Calculated properties

r2SCAN gives Fe3Ni13 in No. 187 a formation energy of -0.1 eV/atom.